Calculated properties

formula, case, functional, remark, "binding energy of occupied level 4 (counted from the highest, with levels of like energy grouped) [eV]"
gaseous BMe, name: methylboron, G0W0@ωB97X-D3(BJ)//ωB97X-D3(BJ), not checked against measurements, 23.9